Task: estimate the r²SCAN+rVV10 result for the band of the antisymmetric deformation of CH3 bonded to N (the lower in wavenumber of 2 such; one mode per cell) at the reacting site after the step Hf(NEtMe)4 → Hf(NEtMe)3* + NEtMe* on bare β-Si3N4(0001) (1.5 nm² cell) (remark: the product may have lower forms).
Answer: relative weight of the specified vibration in the band 67 %

Q: What does r²SCAN+rVV10 give for the band of the rock of CH3 bonded to C (mixed with the C-C stretch of CH2 bonded to C and Si; wag of CH2 bonded to C and Si; the higher in wavenumber of 2 such; one mode per cell) at the reacting site after the step O-H* + Si(nPr)Cl3 → O-Si(nPr)Cl2* + HCl on amorphous SiO2 surface model (OH coverage = 4.1 nm⁻²) (1.5 nm² surface cell) (remark: one small patch, and a learned potential made the glass; the product may have lower forms)?
A: The relative weight of the specified vibration in the band is 42 %.